Computed values

Task: estimate the r²SCAN result for a Ga atom (bonded to 4 O; 2.52 Å from the defect) at an O vacancy holding two H (charge 0; as two H on metals; the missing O was bonded to 1 In and 2 Ga; nearest metals Ga at 1.6 Å, In at 2.2 Å, Ga at 2.5 Å, Zn at 2.9 Å and Ga at 3.6 Å) in a-InGaZnO4 at a low density of 5.53 g/cm³ (remark: such values missed their lab check; a learned potential made the glass).
Answer: quadrupole coupling C_Q of ⁷¹Ga 18.0 MHz and field-gradient asymmetry η 0.63

Q: What does r²SCAN give for a Ga atom (bonded to 4 O; 2.90 Å from the defect) at interstitial H (charge +1; as a hydroxyl; nearest metals In at 2.5 Å, Zn at 2.7 Å, In at 2.8 Å, Ga at 2.9 Å and In at 3.1 Å) in amorphous multicomponent oxide with In, Ga and Zn cations in a mole ratio of 2:1:2 (remark: such values missed their lab check; a learned potential made the glass)?
A: The quadrupole coupling C_Q of ⁷¹Ga is -14.9 MHz and the field-gradient asymmetry η is 0.38.

Task: estimate the LAK on r²SCAN geometries result for a Ga atom (bonded to 4 O; 3.22 Å from the defect) at an O vacancy (charge 0; the missing O was bonded to 3 Ga; nearest metals Ga at 1.3 Å, Ga at 1.8 Å, Ga at 1.9 Å, Ga at 3.2 Å and Ga at 3.4 Å) in amorphous Ga2O3 (remark: such values missed their lab check; a learned potential made the glass; includes a lasting rearrangement of the glass).
Answer: quadrupole coupling C_Q of ⁷¹Ga 16.8 MHz

Task: estimate the LAK on r²SCAN geometries result for a Ga atom (neighbours O at 1.83, 1.84 and 1.88 Å; H at 1.56 Å; nearest metal Ga at 2.96 Å; 1.56 Å from the defect) at interstitial H (charge -1; as H on metal; nearest metals Ga at 1.6 Å, Ga at 2.1 Å, Ga at 2.9 Å, Zn at 3.1 Å and Zn at 3.2 Å) in a-Ga-Zn-O (cation ratio Ga:Zn = 2:1) (remark: such values missed their lab check; a learned potential made the glass; usually not the lowest form at this charge; includes a lasting rearrangement of the glass).
Answer: quadrupole coupling C_Q of ⁷¹Ga -13.8 MHz and field-gradient asymmetry η 0.43

Task: estimate the LAK on r²SCAN geometries result for a Ga atom (neighbours O at 1.83, 1.87 and 1.88 Å; H at 1.54 Å; nearest metal In at 3.22 Å; 1.54 Å from the defect) at interstitial H (charge -1; as H on metal; nearest metals Ga at 1.5 Å, Ga at 2.6 Å, Ga at 2.9 Å, In at 2.9 Å and In at 3.3 Å) in amorphous In-Ga oxide (In:Ga = 2:1) (remark: such values missed their lab check; a learned potential made the glass; usually not the lowest form at this charge; includes a lasting rearrangement of the glass; the sign means little, as η is near 1).
Answer: quadrupole coupling C_Q of ⁷¹Ga -22.5 MHz and field-gradient asymmetry η 0.89

Q: What does LAK on r²SCAN geometries give for a Ga atom (bonded to 4 O; 3.44 Å from the defect) at an O vacancy holding one H (charge +1; as H on metal; the missing O was bonded to 1 In and 2 Ga; nearest metals Ga at 1.8 Å, In at 2.2 Å, Ga at 2.3 Å, Ga at 3.4 Å and Ga at 3.7 Å) in amorphous In-Ga oxide (In:Ga = 1:5) (remark: such values missed their lab check; a learned potential made the glass)?
A: The quadrupole coupling C_Q of ⁷¹Ga is 15.9 MHz.

Task: estimate the LAK on r²SCAN geometries result for a Ga atom (with a share of the trapped electrons; neighbours O at 1.84, 1.86 and 1.90 Å; nearest metal Zn at 2.51 Å; 1.63 Å from the defect) at an O vacancy (charge 0; the missing O was bonded to 1 Ga and 2 Zn; nearest metals Zn at 1.5 Å, Ga at 1.6 Å, Zn at 1.8 Å, Zn at 3.4 Å and In at 3.6 Å) in amorphous multicomponent oxide with In, Ga and Zn cations in a mole ratio of 1:1:4 (remark: such values missed their lab check; a learned potential made the glass).
Answer: quadrupole coupling C_Q of ⁷¹Ga 14.7 MHz and field-gradient asymmetry η 0.87

Task: estimate the r²SCAN result for a Ga atom (with a share of the trapped electrons; neighbours O at 1.86, 1.87 and 1.90 Å; nearest metal In at 2.57 Å; 1.85 Å from the defect) at an O vacancy holding one H (charge -1; as H on metal; the missing O was bonded to 2 In, 1 Ga and 1 Zn; nearest metals Ga at 1.9 Å, Zn at 1.9 Å, In at 2.1 Å, In at 2.3 Å and In at 3.7 Å) in amorphous multicomponent oxide with In, Ga and Zn cations in a mole ratio of 3:1:2 (remark: such values missed their lab check; a learned potential made the glass; metals trap two of the electrons, and in HSE06 such forms are almost never as stable as charge +1).
Answer: quadrupole coupling C_Q of ⁷¹Ga -12.9 MHz and field-gradient asymmetry η 0.78